DFT results

MgAlGaO4 (Imma)
functional: DFT (r2SCAN)
mean atomic volume: 9.9 Å³ per atom